compound  system  method  remark  screening function at an interatomic distance of 1.3 Å  screening function at an interatomic distance of 1.4 Å  screening function at an interatomic distance of 1.5 Å  screening function at an interatomic distance of 1.6 Å  screening function at an interatomic distance of 1.8 Å  screening function at an interatomic distance of 2 Å
an isolated pair of neutral Rb and Rh atoms  lowest electronic state found, the interaction energy over the bare nuclei's repulsion  scalar-relativistic r2SCAN  not checked against measurements  0.00243  0.00162  0.00104  0.000643  0.000186  1.28e-06